Compound & Space group & Case & Theory & Remark & ΔEf [eV/atom] & expt. \\
\hline
Mo2TiN & P6_3/mmc & - & vdW-DF-cx & doubtful: it includes the strain energy of another functional's geometry & -0.31 & - \\
LiAg2NbSe4 & P-42m & - & HSE06 hybrid DFT & - & -0.77 & - \\
La4Ga3Sn & Pmm2 & - & optPBE-vdW & - & -0.66 & - \\
cubic NbC & - & - & r2SCAN meta-GGA & - & -0.70 & formation enthalpy = -138.9 kJ/mol, or -0.7198 eV/atom (298 K) \\
Sr2Cu2ZnO2Se2 & I4/mmm & - & WC & doubtful: it includes the strain energy of another functional's geometry & -1.46 & - \\
Au2InGaTe4 & I-42m & - & HSE06 hybrid DFT & - & -0.32 & - \\
HfMnGa & I4mm & - & RPA@PBEsol & doubtful: it includes the strain energy of another functional's geometry & -0.25 & - \\
Zr2Fe2GeSb & I-42d & moments aligned ferromagnetically & LAK & doubtful: it includes the strain energy of another functional's geometry & -0.19 & - \\
VWB2 & Amm2 & - & DFT (PBEsol) & - & -0.71 & - \\
Mg2Cd2ZnS5 & P1 & P1 atomic arrangement with 60% mixed pairs & r2SCAN meta-GGA & - & -1.17 & - \\
Hf3SSe2Te3 & P3m1 & - & DFT-LDA & doubtful: it includes the strain energy of another functional's geometry & -1.11 & - \\
LaSc6AlN8 & C2/m & - & DFT (PBEsol) & - & -1.76 & - \\
Sr2ScRuO6 & P4/mmm & - & DFT (PBEsol) & - & -2.48 & - \\
Cs2PdHg2Cl8 & C2/m & - & DFT-LDA & doubtful: it includes the strain energy of another functional's geometry & -1.25 & - \\
Ti4Pd3Au & Pm & - & HSE06 hybrid DFT & doubtful & -0.56 & - \\
Y2Mo2C3 & C2/m & - & r2SCAN meta-GGA & - & -0.51 & - \\
CdHg2Te3 & F222 & - & DFT (PBEsol) & - & -0.07 & - \\
TiPd2In & P4/mmm & - & HSE06 hybrid DFT & - & -0.73 & - \\
TaCr2AlC2 & P63/mmc & - & PET-OMat-S (machine-learned potential) & - & -0.30 & - \\
Hf3VFe4 & P4/mmm & - & N12 & - & -0.31 & - \\
Cd3SnS3Te & Amm2 & - & DFT-LDA & doubtful: it includes the strain energy of another functional's geometry & -0.42 & - \\
Ir3Ag2Cu2 & I4mm & - & DFT-LDA & doubtful: it includes the strain energy of another functional's geometry & 0.24 & - \\
CaAuHg3 & I4mm & - & r2SCAN meta-GGA & - & -0.34 & - \\
CdZnHfSe4 & I-4 & - & HSE06 hybrid DFT & - & -0.94 & - \\